Simulation summary

Q: What does DFT (PBEsol) give for Ga2Al2P3Bi (P3m1)?
A: The min. optical phonon freq. at Γ (imag. as negative) is 33.87 cm^-1.

Task: estimate the r2SCAN meta-GGA result for TaAu2 (P21/m).
Answer: cell volume per atom 17.3 Å^3/atom

Task: estimate the DFT (PBEsol) result for Ru2HfP2 (I4/mmm).
Answer: formation enthalpy -0.86 eV per atom

Task: estimate the HSE06 hybrid DFT result for Rh3WMg2 (P4/mmm).
Answer: computed VBM–CBM gap 0.00 eV

Task: estimate the PET-MAD-S 1.6 (machine-learned potential) result for Ba4Se3Te (Pmmm).
Answer: cell volume per atom 38.3 Å^3/atom

Task: estimate the mBEEF result for ZnHgMg2TeSe3 (Pmm2).
Answer: cell volume per atom 27.9 Å^3/atom

Task: estimate the HISS result for AgBC4N4 (P-43m) (ε = -3% along [001], all other strain components zero).
Answer: computed smallest valence-to-conduction band gap at the same k-point 6.693 eV

Task: estimate the AM05 result for Pt4VMnHf2 (Cmmm).
Answer: net spin moment 0.64 μB per atom

Q: What does DFT (PBEsol) give for Nb2Ta2V (C2/m)?
A: The Debye temperature Θ_D from the average sound velocity is 265.1 K.

Q: What does r2SCAN meta-GGA give for Co2YGe2 (I4/mmm) ((001) biaxial strain, ε = -1.5%) (remark: without LO-TO splitting)?
A: The highest optical phonon frequency at Γ is 319 cm^-1.

Q: What does PET-OMAD-S (machine-learned potential) give for NaBSiS4 (I-4)?
A: The cell volume per atom is 20.0 Å^3/atom.

Task: estimate the mTASK result for Al5P2As2Sb (Imm2).
Answer: directionally averaged hole effective mass (harmonic mean) 0.340 m0